DFT results

According to r²SCAN on r²SCAN+rVV10 geometries, a C atom (in C2H3O2; bonded to 3 H and C) of reacted acetic acid (split into C2H3O2 (on C) and H (on C)) on bare diamond(100), with symmetric dimers (2×1) (coverage 0.99 per nm²) (remark: other products may be lower) has a ground-state q_Bader(C) of -0.02 e, a q_Bader(C) with the core hole (hole charge included) of -1.16 e and a gain in QTAIM electron population of the adsorbate due to the core hole (exaggerates the charge transfer) of 0.34.